[r²SCAN] cubic BN (F-43m, no. 216), germanium substitutional on boron (remark: this charge state isn't settled): Ge–N nearest-neighbour bond length for charge 0 = 1.78 Å, displacement of Ge from the lattice site in charge state 0 = 0.17 Å